Simulation summary

Compound  Space group  System  Method  Remark  Result
Ba3V2S7  P6_3, no. 173  -  r2SCAN+rVV10 and PBEsol+U  signs depend on the cell's orientation  piezoelectric strain coefficient d14 0.1 pC/N; piezoelectric strain coefficient d15 -4.2 pC/N; piezoelectric strain coefficient d31 -4.8 pC/N; piezoelectric strain coefficient d33 6.8 pC/N
MnAl2Se2S2  C2, no. 5  -  r²SCAN  -  total magnetic moment per atom 0.0 μB per atom
normal spinel magnesium orthostannate  Fd-3m, no. 227  negative charge carriers (e⁻)  HSE06 + spin-orbit coupling  -  peak τ-scaled power factor σS²/τ at 300 K 2.3 ×10¹⁰ W/(m K² s); peak τ-scaled power factor σS²/τ at 600 K 6.4 ×10¹⁰ W/(m K² s); peak τ-scaled power factor σS²/τ at 900 K 11 ×10¹⁰ W/(m K² s)
TiTaC2  P4/mmm, no. 123  calculated at 600 K  r²SCAN  metallic, and in good metals electrons carry most of the heat; by r2SCAN, their part is 49 W/(m K) at 300 K; the lattice part leaves out scattering by electrons, so may be too high  lattice thermal conductivity κL 15 W m-1 K-1; isotope-pure lattice thermal conductivity (LTC) 15 W m-1 K-1; κL at 100 nm grain size 9.4 W m-1 K-1; thermal diffusivity of the lattice 4.3 mm²/s; volumetric specific heat at constant volume 3.53 MJ/(m³ K); heat-capacity-weighted phonon–phonon linewidth in per cent of frequency 1.5
TmMoO4Cl  C2/m, no. 12  negative charge carriers (e⁻)  r2SCAN + spin-orbit coupling  -  peak τ-scaled power factor σS²/τ at 300 K 5.0 ×10¹⁰ W/(m K² s); peak τ-scaled power factor σS²/τ at 600 K 12 ×10¹⁰ W/(m K² s); peak τ-scaled power factor σS²/τ at 900 K 16 ×10¹⁰ W/(m K² s)
Li3Ni2SbO6  C2/m  -  r2SCAN+U  -  one-dimensional rms displacement of Li atoms at 0 K 0.094 Å; one-dimensional rms displacement of Ni atoms at 0 K 0.038 Å; one-dimensional rms displacement of Sb atoms at 0 K 0.029 Å; one-dimensional rms displacement of O atoms at 0 K 0.053 Å
KGdMo2O8  P-1  -  r²SCAN  -  one-dimensional rms displacement of K atoms at 298 K 0.126 Å; one-dimensional rms displacement of Gd atoms at 298 K 0.084 Å; one-dimensional rms displacement of Mo atoms at 298 K 0.089 Å; one-dimensional rms displacement of O atoms at 298 K 0.113 Å
NiV2O6 (nickel metavanadate)  C2/m, no. 12  calculated at 600 K  r2SCAN+U  -  50% quantile of the κL-weighted phonon frequency distribution for a 100 nm grain size 116 cm^-1; 90% quantile of the κL-weighted phonon frequency distribution for a 100 nm grain size 750 cm^-1
AlVO4 (aluminium vanadate)  C2/m, no. 12  calculated at 300 K  r²SCAN  -  50% quantile of the κL-weighted phonon frequency distribution for a 100 nm grain size 139 cm^-1; 90% quantile of the κL-weighted phonon frequency distribution for a 100 nm grain size 387 cm^-1
Ca7SnN6  Ibam  -  r²SCAN  -  u_rms(N) along a at 298 K 0.087 Å; RMS atomic displacement (N, b axis, 298 K) 0.091 Å; rms displacement of N along c at 298 K 0.106 Å
PtP2S6  C2, no. 5  -  r2SCAN and r2SCAN+rVV10  signs depend on the cell's orientation  r61 (ionic) -0.17 pm/V; r12 (ionic) -0.08 pm/V; r22 (ionic) 0.09 pm/V; r32 (ionic) 0.11 pm/V; r43 (ionic) 0.01 pm/V; r41 (ionic) -0.12 pm/V
RhVO4  Cmcm  at 600 K  r²SCAN  -  median mean free path of heat-carrying phonons 51 nm; median heat-carrier speed 3.4 km/s; τ_median of heat-conducting phonons 15 ps